optB86b-vdW on r2SCAN geometries predicts that vacancy-mediated migration of iridium in TaN (tantalum nitride) (space group P-62m) (substitutional on the Ta site, paired with V_Ta) (remark: the same calculation in r2SCAN missed its lab check; may not be converged with the cell's size) has an activation energy for diffusion with a frozen-in vacancy concentration of 3.49 eV.

r2SCAN meta-GGA gives vacancy-mediated migration of calcium in RuSi (ruthenium monosilicide) (space group Pm-3m) (substitutional on the Si site, paired with V_Si) (remark: this method missed its lab check; may not be converged with the cell's size) an activation energy for diffusion with a frozen-in vacancy concentration of 2.70 eV.